AlMeCl2 adsorbed on Si(100)-(2×1), with one Cl on each dimer atom, coverage 0.85 per nm², reacted: split into AlCl3 (with Cl from the surface, unbound) and CH3 (on Si), 1 Al-C bond opened / HSE06-D3//r²SCAN+rVV10 (remark: not checked against measurements; counts from the monomer, though the vapour can be largely dimers; other products may be lower) / ΔE$_{ads}$, reactive, from the gas phase (exothermic < 0) -1.09 eV
the aqueous cleavage of the Si-O bond of Si(OH)3-OSiH3 (a cluster model of SiO2) by H2SO4, 3 further explicit waters, etchant at 1 mol/L, its parts already together, associative path / LC-ωPBE-D3(BJ)/SMD//B3LYP-D4 (remark: this method missed its lab check) / Gibbs free energy of activation ΔG‡ at 25 °C for the greatest climb from the reactants or any previously reached minimum 69.9 kJ mol⁻¹ / per-bond log10 TST rate (rate in s⁻¹) for 1 M preassociated etchant at T = 25 °C 0.5
anatase titania in I4$_1$/amd, V$_\text{Ti}$ center, charge -1, spin 1/2, about Cs symmetry, nucleus: Ti with 6 O at 1.85 to 2.04 Å, 2.04 Å from the atom with the most spin / HSE06 hybrid DFT (remark: this charge is never the stable one; the state is in doubt) / net p-electron spin within the atom's projector augmented-wave sphere -0.003 electrons / N$_d$↑ − N$_d$↓ in the atom's PAW sphere -0.018 electrons
Ba-alloyed SrTiO$_3$ perovskite with 4 Ba on the Sr sublattice per 8 formula units, one quasi-random cell, (001) film clamped to the lattice of LaNiO3, space group P42mc, pseudocubic axes a ≤ b, single domain at 0 K and fixed strain / r²SCAN+rVV10 with PBEsol's Born charges and ε∞ (remark: this method missed its lab check; functionals give different forms of the perovskite cell; for one orientation of the dopants; the cell is polar, so this may be a frozen ferroelectric's response; omits the quantum motion that keeps real SrTiO3 non-polar) / through-thickness large-signal dielectric constant κ for a ±1 MV/cm field swing 19.2 / out-of-plane polarization change ΔP$_⊥$ under a field of 1 MV/cm applied in the stiffer sense 1.58 μC/cm2 / energy stored per unit volume at a through-thickness field of 1 MV/cm of the stiffer polarity 0.79 J/cm³